Calculated properties

tetragonal Al5InMn4 [P4/nmm] by r²SCAN → density 4.95 g/cm³, cohesive energy 3.54 eV/atom, states at Fermi level 0.417 per eV per atom
Y4C7 [P21/c] by HSE06 → volume 14 Å³/atom
Gd3NSe3 [Pnma] by r2SCAN+rVV10 (remark: the magnetic order is undecided) → net moment 1.0 μB/atom
monoclinic FeB3 [P2_1/m] by r²SCAN → energy of formation -0.1 eV/atom
orthorhombic Ir3BaO6(001) surface [Cmcm] by r²SCAN (remark: on (001), nearest to Ba and O) → energy of H2's fragments side by side in r2SCAN 0.55 eV
orthorhombic TiBeCuKSe3S [Ama2], phosphorus-on-sulfur substitution (P_{S}) by the study of a defect (r2SCAN, against HSE06's band edges, with one trapped carrier's self-interaction removed) → defect's formation energy in mid-gap, under the growth that favours it 0.62 eV
rhombohedral CuN2O6(3-2-12) surface [R-3] by r2SCAN+U+rVV10 (remark: may be polar) → surface energy 0.4 J/m2
ZrPtSn [F-43m], (331) surface by r²SCAN (remark: may be polar) → surface energy 1.9 J/m2
tetragonal Pd16Ta3Ti9 [P4/mmm] by r²SCAN → energy above competing phases 24 meV/atom, states at Fermi level 0.72 per eV per atom
tetragonal Sn4Ni20CsTe8 [P4/mmm] by r2SCAN+rVV10 (remark: the magnetic order is undecided) → net moment 0.1 μB/atom
trigonal ScGa5B6O18 [P-3] by r²SCAN → energy of formation -2.5 eV/atom
monoclinic Al2GaN3 [Cc] by a fit to the RPA's screening (on r2SCAN's bands) → inverse range of the screening 1.40 Å⁻¹
Ba5As3 [P63/mcm], (0001) surface by r²SCAN (remark: on (0001), N next to Ba, H to As) → energy of NH3's fragments side by side in r2SCAN -0.48 eV
hexagonal Pt4NiCa(10-10) surface [P-6m2] by r²SCAN (remark: on the CaPt side of (10−10), O next to Ca, H to Ca and Pt) → barrier to splitting adsorbed H2O in r2SCAN 0.08 eV, transition-state energy for splitting H2O in r2SCAN -0.82 eV
monoclinic Nb35MnN18 [Cm] by GGA-PBEsol → bulk modulus 270 GPa
MnGa3Nb11MoO36 [P1] by r²SCAN (remark: the magnetic order is undecided) → largest atomic moment 4.07 μB, magnetisation 0.09 T, lead of parallel spins over the best other order 0.0 meV per magnetic atom
triclinic Ba4Na2O5 [P-1] by r2SCAN+rVV10 → energy of formation -2.4 eV/atom
rhombohedral Bi2CaSe4 [R-3m] by G0W0 from r2SCAN (with r2SCAN's spin-orbit coupling added) → calculated least direct gap by G0W0 with spin-orbit coupling 0.77 eV, calculated excess of the least direct gap over the band gap by G0W0 with spin-orbit coupling 0.00 eV
orthorhombic MgCaGe [Pnma] by r²SCAN → bulk modulus 51 GPa
trigonal Ga3Ca3Ge2SbO14 [P321] by GGA-PBEsol → shear modulus 34 GPa, Young's modulus 93 GPa
trigonal WBSe3 [P-3m1] by an optimally tuned hybrid (PBE-based, with a spin-orbit correction) → calculated excess of the least direct gap over the band gap, by the optimally tuned hybrid 0.26 eV
Mg3Nb2O8 [C2/m] by HSE06 → calculated band gap 5.9 eV
CuInSiSe4 [I-4] by r2SCAN+rVV10 → shear modulus 21 GPa, Young's modulus 54 GPa
orthorhombic PdSr2HO2 [Immm] by r2SCAN+rVV10 → density 6.03 g/cm³, energy above competing phases 105 meV/atom, cohesive energy 4.69 eV/atom, states at Fermi level 0.08 per eV per atom